Simulation summary

Compound, Symmetry, Case, Theory, Remark, Result
tetragonal Al2AsSb, P4/nmm, -, AM05, -, lowest q = 0 optical phonon frequency ν_opt (minus sign if imaginary) 50.36 cm⁻¹
monoclinic arsenic selenide, -, "-3% uniaxial deformation along [001], cell otherwise fixed", MACE-MPA-0+D3(BJ) (machine-learned potential), doubtful: it relaxed to a cell whose proportions differ from the given one's by over 8%, lowest q = 0 optical phonon frequency ν_opt (minus sign if imaginary) 11.74 cm⁻¹
monoclinic Mg2N2Zn, C2/m, -, HSE06, -, lowest q = 0 optical phonon frequency ν_opt (minus sign if imaginary) 107.2 cm⁻¹
hexagonal Fe3Sn, -, under +1.8% shear between [11-20] and [0001], r2SCAN, -, lowest q = 0 optical phonon frequency ν_opt (minus sign if imaginary) 100.9 cm⁻¹
Co3N, P6322, "+1.5% uniaxial strain along [0001], other dimensions held", PBEsol, -, lowest q = 0 optical phonon frequency ν_opt (minus sign if imaginary) 141.2 cm⁻¹
monoclinic Nb4Ni, C2/m, -, r2SCAN, -, lowest q = 0 optical phonon frequency ν_opt (minus sign if imaginary) 101.4 cm⁻¹
NbNi2, I4/mmm, -, vdW-DF3-opt1, -, lowest q = 0 optical phonon frequency ν_opt (minus sign if imaginary) 185.0 cm⁻¹
trigonal CdI6RhTl, P312, -, HSE06, -, lowest q = 0 optical phonon frequency ν_opt (minus sign if imaginary) 14.46 cm⁻¹
orthorhombic Cu5Ga, Cmmm, biaxially strained by -1% in the (001) plane, PET-OMat-S (machine-learned potential), -, lowest q = 0 optical phonon frequency ν_opt (minus sign if imaginary) 128.2 cm⁻¹
orthorhombic Ge4SiSn, Imm2, under 3 GPa pressure, SevenNet-l3i5 (machine-learned potential), -, lowest q = 0 optical phonon frequency ν_opt (minus sign if imaginary) 55.61 cm⁻¹
Sn2SiGe3, Cm, -, LDA, -, lowest q = 0 optical phonon frequency ν_opt (minus sign if imaginary) 64.96 cm⁻¹
MgPd2Zn3, P6/mmm, -, PBEsol, -, lowest q = 0 optical phonon frequency ν_opt (minus sign if imaginary) 25.18 cm⁻¹
IrGe, R-3m, -, PBEsol, -, lowest q = 0 optical phonon frequency ν_opt (minus sign if imaginary) 102.1 cm⁻¹
L12 Pd3V, -, "+2.25% uniaxial deformation along [111], cell otherwise fixed", HISS, not the ground state; doubtful, lowest q = 0 optical phonon frequency ν_opt (minus sign if imaginary) 119.4 cm⁻¹
rhombohedral Br6GePbRb2, R-3, under 3 GPa pressure, r2SCAN, -, "lowest q = 0 optical phonon frequency ν_opt (minus sign if imaginary) 12.38 cm⁻¹; orientationally averaged electronic relative permittivity εr,∞ 5.122; direction-averaged n(0) 2.263"
rhombohedral CaSSeY, R3m, under +2.4% shear between [0001] and [1-100], HSE06, -, lowest q = 0 optical phonon frequency ν_opt (minus sign if imaginary) 150.8 cm⁻¹
tetragonal Al2NbPt, P4/mmm, "+1.5% uniaxial deformation along [001], cell otherwise fixed", PBEsol, -, lowest q = 0 optical phonon frequency ν_opt (minus sign if imaginary) 83.85 cm⁻¹
cubic GaLiMoOs, F-43m, cell parameters taken from LiMoOsAl, r2SCAN, -, lowest q = 0 optical phonon frequency ν_opt (minus sign if imaginary) 177.4 cm⁻¹
monoclinic Cu2K2S4Th, C2/m, under 6 GPa pressure, PBEsol, -, lowest q = 0 optical phonon frequency ν_opt (minus sign if imaginary) 83.96 cm⁻¹
cubic IrPS, P213, "ε_[001] = +3.6%, uniaxial", PBEsol, -, lowest q = 0 optical phonon frequency ν_opt (minus sign if imaginary) 132.3 cm⁻¹
hexagonal vanadium diboride, -, under +4.5% shear between [0001] and [1-100], HSE06, -, lowest q = 0 optical phonon frequency ν_opt (minus sign if imaginary) 444.9 cm⁻¹
trigonal Al3Ga3P2Sb4, P3m1, -, PET-MAD-S 1.6 (machine-learned potential), -, lowest q = 0 optical phonon frequency ν_opt (minus sign if imaginary) 32.43 cm⁻¹
hexagonal BiPSc2, P63/mmc, under 1.5 GPa pressure, PBEsol, -, lowest q = 0 optical phonon frequency ν_opt (minus sign if imaginary) 53.03 cm⁻¹
rhombohedral B6Ti2W, R-3m, -, r2SCAN, -, lowest q = 0 optical phonon frequency ν_opt (minus sign if imaginary) 205.0 cm⁻¹